First-principles data

compound; symmetry; case; method; remark; result
HfNbSeTe3; Pm, no. 6; neutral niobium vacancy, 24-atom simulation cell, with respect to the elemental phases; vdW-DF-cx; doubtful: it includes the strain energy of another functional's geometry; formation enthalpy 2.7 eV
K4MgCdSn2; P-6m2; (11-20) surface, 10.4 Å film; r2SCAN; -; surface energy σ 0.3 J/m²
SrO2; -; (100) film, ~10 Å thick, outermost O replaced by Se; PBEsol; -; IP 5.0 eV
cotunnite-type EuCl2; -; (010)-oriented surface, 6.6 Å slab; MACE-MPA-0 (machine-learned potential); -; surface energy σ 0.2 J/m²
LaAlGe2; Cmcm, no. 63; -; LDA; -; D(E) averaged from about 0.2 eV below to about 0.2 eV above EF 0.387 states/eV per atom
CuAl2-type Ta2Ni; -; -; PBEsol; -; D(E) averaged from about 0.4 eV below to about 0.4 eV above EF 0.914 states/eV per atom
W3GeSi5; I4mm; (110) surface, 6.8 Å film; HSE06; -; vacuum work function 4.4 eV
HfTi2N2; Immm, no. 71; (100)-oriented surface, 9.3 Å slab; PBEsol; -; D(E) averaged from about 0.2 eV below to about 0.2 eV above EF 0.635 states/eV per atom
SnGeSi5C; I-4; -; TASK; -; effective mass of electrons 0.25 m₀
HfPd8Al2; Immm, no. 71; (001)-oriented surface, 12.2 Å slab; r2SCAN; -; "mean distance to the closest neighbouring atom 2.568 Å; height difference between the highest and lowest nuclei in the film 10.18 Å; minimum atomic pair distance r_min 2.486 Å"
Sr2LaTaO6; P21/c, no. 14; neutral tantalum on the lanthanum site, 40-atom simulation cell, with respect to the elemental phases; mBEEF; doubtful: it includes the strain energy of another functional's geometry; formation enthalpy 4.7 eV
MnFe4Co3; R-3m; -; PBEsol; -; "D(E) averaged from about 0.4 eV below to about 0.4 eV above EF 0.740 states/eV per atom; DOS spin polarization near EF 13.69 %; largest on-site spin moment 2.682 μB"
RuRh2Co2Al5; Cm; -; HSE06; -; D(E) averaged from about 0.2 eV below to about 0.2 eV above EF 0.133 states/eV per atom
Ba2CdAsBi; Cmc21, no. 36; (110)-oriented surface, 18.3 Å slab; HSE06; -; CBM depth below vacuum 2.0 eV
La3IrPt2; C2/m, no. 12; iron atom occupying a platinum lattice site (site 1 of 2), site fraction 1/12; r2SCAN; -; "D(E) averaged from about 0.4 eV below to about 0.4 eV above EF 0.599 states/eV per atom; DOS spin polarization near EF -1.27 %; net μ_spin per cell 1.941 μB; largest on-site spin moment 2.670 μB"
VCrFeGa; F-43m; Zn substituting for Ga, 1 in 8; r2SCAN; doubtful; "lattice parameter along the a axis 5.843 Å; average of the 8 shortest interatomic distances from the doping site 2.533 Å; relative change in volume per atom 0.480 %"
Ti2TaMn; P4/mmm, no. 123; (110)-oriented surface, 8.4 Å slab; HSE06; -; D(E) averaged from about 0.2 eV below to about 0.2 eV above EF 0.637 states/eV per atom
ZnS; Cm; Co substituting for Zn (site 2 of 5), 1 in 15; optB86b-vdW+SOC; -; "net μ_spin per cell 2.958 μB; largest on-site spin moment 2.268 μB; maximum on-site orbital magnetic moment (absolute value) 0.155 μB"
Zn2SSe; Pmm2; -; r2SCAN; -; "lattice parameter along the a axis 3.906 Å; b lattice parameter 3.908 Å; lattice parameter c 16.57 Å"
Y3NiIn3Sn2; P-62m, no. 189; -; PBEsol; -; D(E) averaged from about 0.2 eV below to about 0.2 eV above EF 0.573 states/eV per atom
MgZn2O3; P-3m1, no. 164; neutral zinc vacancy, 24-atom simulation cell, with respect to the elemental phases; MS2; doubtful: it includes the strain energy of another functional's geometry; formation enthalpy 4.7 eV
SrRhPF; P4/nmm, no. 129; sulfur atom occupying a phosphorus lattice site, site fraction 1/8; r2SCAN; -; substitution energy 0.0 eV
BaIrRhB2; I-4m2, no. 119; neutral hydrogen at an interstitial site, 25-atom simulation cell, with respect to the elemental phases; SCAN; doubtful: it includes the strain energy of another functional's geometry; formation enthalpy -0.7 eV
La2Rh2In; P4/mbm, no. 127; (100)-oriented surface, 3.8 Å slab; HSE12; -; calculated electronic band gap 0.0 eV
D03 Fe3Al; -; neutral aluminum on the iron site (next to 8 Fe), 32-atom supercell; r2SCAN; -; "D(E) averaged from about 0.4 eV below to about 0.4 eV above EF 0.775 states/eV per atom; DOS spin polarization near EF -54.53 %; net μ_spin per cell 55.77 μB; largest on-site spin moment 2.683 μB"
BaMgAu; -; (101) film, thickness ≈ 12 Å, indices referred to the ordered cell, Cu substituted for the outermost Au; HSE06; -; D(E) averaged from about 0.2 eV below to about 0.2 eV above EF 0.594 states/eV per atom
RbLiCl2; P4/nmm, no. 129; (100)-oriented surface, 11.8 Å slab; r2SCAN+rVV10; -; surface energy σ 0.3 J/m²
SbAlTe3; P-1, no. 2; -; r2SCAN; -; "lattice parameter along the a axis 4.081 Å; b lattice parameter 8.264 Å; lattice parameter c 11.02 Å; crystal density 4.760 g/cm^3; mean distance to the closest neighbouring atom 2.731 Å; minimum atomic pair distance r_min 2.544 Å"
TaNb2WS8; Pmm2, no. 25; -; HISS+SOC; -; D(E) averaged from about 0.4 eV below to about 0.4 eV above EF 0.340 states/eV per atom
SnPbSi8Ge8C2; P1, no. 1; -; r2SCAN; -; formation energy from the elements 0.2 eV atom⁻¹
GaBPAs; R3m; Sn substituting for Ga, under -1.2% of biaxial strain in the (0001) plane (on the ordered crystal's own axes), 1 in 7; PBEsol; -; "lattice parameter along the a axis 3.560 Å; lattice parameter c 18.25 Å; average of the 4 shortest interatomic distances from the doping site 2.466 Å; relative change in volume per atom 1.518 %"
Mg2MnI4Br2; C2/m, no. 12; -; DD-RSH-CAM; -; largest on-site spin moment 4.762 μB